First-principles data

- Ag2HgSiSe2S2 (C2), electrons: HSE06 + SOC maximum S²σ/τ at 300 K 1.7 ×10¹⁰ W/(m K² s), maximum S²σ/τ at 600 K 6.4 ×10¹⁰ W/(m K² s), maximum S²σ/τ at 900 K 16 ×10¹⁰ W/(m K² s)
- BiCaCuS3 (P2_1/m), conduction electrons: HSE06 + SOC maximum S²σ/τ at 300 K 6.4 ×10¹⁰ W/(m K² s), maximum S²σ/τ at 600 K 12 ×10¹⁰ W/(m K² s), maximum S²σ/τ at 900 K 15 ×10¹⁰ W/(m K² s)
- MgBeS2 (I-42d), holes: HSE06 + SOC maximum S²σ/τ at 300 K 18 ×10¹⁰ W/(m K² s), maximum S²σ/τ at 600 K 51 ×10¹⁰ W/(m K² s), maximum S²σ/τ at 900 K 73 ×10¹⁰ W/(m K² s)
- AgSO3F (P21), holes: HSE06 + SOC maximum S²σ/τ at 300 K 9.2 ×10¹⁰ W/(m K² s), maximum S²σ/τ at 600 K 12 ×10¹⁰ W/(m K² s), maximum S²σ/τ at 900 K 11 ×10¹⁰ W/(m K² s)